[r2SCAN+rVV10] 69.3TiO2-24.2Nb2O5-6.5La2O3 glass (mol%) (remark: a learned potential made the glass; this method failed its lab check; its conductivities tend to be low): Allen–Feldman κ at 600 K = 1.08 W/m-K